Calculated properties

| compound | system | functional | remark | result |
|---|---|---|---|---|
| formation of H2SO4 and Ge(OH)(SiH3)3 from S(O)2(OH)(OOH) and GeH(SiH3)3 in aqueous solution | undissociated molecules at 1 mol/L in pure water, no explicit solvent | r2SCAN-D4/SMD//B3LYP-D4 | checked against only a few measurements | ΔG_rxn at 25 °C -351.6 kJ/mol |
| formation of Zr(OH)(OSiH3)2(OP(O)(OH)2) and SiH3(OH) from H3PO4 and Zr(OH)(OSiH3)3 in water | undissociated molecules at 1 mol/L in pure water, no explicit solvent | DLPNO-CCSD(T)/CBS//B3LYP-D4 plus ωB97M-V/SMD solvation | checked against only a few measurements | ΔG_rxn at 25 °C -2.0 kJ/mol |
| formation of GeH(OH)(GeH3)(ONH2) and GeH4 from NH2OH and GeH(OH)(GeH3)2 in aqueous solution | undissociated molecules at 1 mol/L in pure water, no explicit solvent | ωB97M-V/C-PCM//B3LYP-D4 | checked against only a few measurements | ΔG_rxn at 25 °C -9.8 kJ/mol |
| aqueous reaction CH3C(O)OOH + Si(OH)3(Si(OH)3) → CH3COOH + Si(OH)3(OSi(OH)3) | undissociated molecules at 1 mol/L in pure water, no explicit solvent | ωB97M-V/SMD//B3LYP-D4 | checked against only a few measurements | ΔG_rxn at 25 °C -592.6 kJ/mol; ΔE_rxn (electronic) -604.5 kJ/mol |
| formation of H2SO4 and Si(SiH3)3(OSiH3) from S(O)2(OH)(OOH) and Si(SiH3)4 in aqueous solution | undissociated molecules at 1 mol/L in pure water, no explicit solvent | PBE0-D3(BJ)/SMD//B3LYP-D4 | checked against only a few measurements | ΔG_rxn at 25 °C -460.7 kJ/mol |
| the aqueous reaction SiF3(NHSiF3) + H2O → SiF3(NH2) + SiF3(OH) | undissociated molecules at 1 mol/L in pure water, no explicit solvent | ωB97M-V/SMD//B3LYP-D4 | checked against only a few measurements | ΔG_rxn at 25 °C -52.2 kJ/mol; ΔE_rxn (electronic) -32.4 kJ/mol |
| formation of SeBr(GeH3) and GeH2Br(OH) from Br2 and Se(GeH3)(GeH2OH) in aqueous solution | undissociated molecules at 1 mol/L in pure water, no explicit solvent | DLPNO-CCSD(T)/CBS//B3LYP-D4 plus ωB97M-V/SMD solvation | checked against only a few measurements | ΔG_rxn at 25 °C -98.6 kJ/mol |
| the aqueous reaction S(O)2(OH)(OOH) + SiH(OH)2(GeH3) → H2SO4 + SiH(OH)2(OGeH3) | undissociated molecules at 1 mol/L in pure water, no explicit solvent | r2SCAN-D4/SMD//B3LYP-D4 | checked against only a few measurements | ΔG_rxn at 25 °C -480.7 kJ/mol |
| formation of CH3COOH and Si(OH)3(OPH2) from CH3C(O)OOH and Si(OH)3(PH2) in aqueous solution | undissociated molecules at 1 mol/L in pure water, no explicit solvent | r2SCAN-D4/SMD//B3LYP-D4 | checked against only a few measurements | ΔG_rxn at 25 °C -385.4 kJ/mol |
| formation of PH3 and AlBr(OH)2(H2O) from HBr and Al(OH)2(PH2)(H2O) in aqueous solution | undissociated molecules at 1 mol/L in pure water, no explicit solvent | PBE0-D3(BJ)/SMD//B3LYP-D4 | checked against only a few measurements | ΔG_rxn at 25 °C -122.7 kJ/mol |
| aqueous reaction H3PO4 + Al(OH)2(NHAlF2(H2O))(H2O) → P(O)(OH)2(OAlF2(H2O)) + Al(OH)2(NH2)(H2O) | undissociated molecules at 1 mol/L in pure water, no explicit solvent | PBE0-D3(BJ)/SMD//B3LYP-D4 | checked against only a few measurements | ΔG_rxn at 25 °C -58.8 kJ/mol |
| reaction of Si(NH2)3(NHSiF3) with H3PO4 in aqueous solution to form Si(NH2)4 and SiF3(OP(O)(OH)2) | undissociated molecules at 1 mol/L in pure water, no explicit solvent | r2SCAN-D4/SMD//B3LYP-D4 | checked against only a few measurements | ΔG_rxn at 25 °C 3.3 kJ/mol |
| formation of SiF2(OH)2 and GeH4 from HF and SiF(OH)2(GeH3) in aqueous solution | undissociated molecules at 1 mol/L in pure water, no explicit solvent | r2SCAN-D4/SMD//B3LYP-D4 | checked against only a few measurements; the continuum hydrates HF too weakly | ΔG_rxn at 25 °C -139.5 kJ/mol |
| formation of CH3Cl and SiF3(OH) from SiF3(CH2Cl) and H2O in aqueous solution | undissociated molecules at 1 mol/L in pure water, no explicit solvent | r2SCAN-D4/SMD//B3LYP-D4 | checked against only a few measurements | ΔG_rxn at 25 °C -115.2 kJ/mol |
| formation of CH3(NH2) and SiF3(OH) from SiF3(CH2NH2) and H2O in aqueous solution | undissociated molecules at 1 mol/L in pure water, no explicit solvent | ωB97M-V/C-PCM//B3LYP-D4 | checked against only a few measurements | ΔG_rxn at 25 °C -106.3 kJ/mol |
| formation of HCl and SiHF(SiH3)(OSiH3) from SiHF(SiH3)2 and HOCl in aqueous solution | undissociated molecules at 1 mol/L in pure water, no explicit solvent | ωB97M-V/SMD//B3LYP-D4 | checked against only a few measurements | ΔG_rxn at 25 °C -442.7 kJ/mol; ΔE_rxn (electronic) -449.9 kJ/mol |